Simulation summary

Ni5Cr (space group #123)
functional: r2SCAN meta-GGA
formation energy from the elements: 0.08 eV/atom

TlCrVI6 (space group P312), (11-20) surface, 3.5 Å film
functional: DFT-LDA
magnetic moment per atom: 0.67 μB/atom